Cl substituting for Si at the coincidence interface of C54 TiSi2(001) with Ru(0001) (most stable site, one solute atom per 0.79 nm², matched at 1:3 surface cells, rotated by 29.9°, Ru strained by 2% and 1.4%, with a the shortest axis and c the longest) was studied in r2SCAN (remark: an idealized interface, with no sites tried inside the Ru), where its closest Cl-Ti separation at the solute atom equals 2.45 Å, its closest Cl-Si separation at the solute atom equals 2.78 Å, its atoms-in-molecules (AIM) charge of the Cl solute atom equals -0.83 e and its V_Voronoi of the Cl solute equals 15.1 Å³.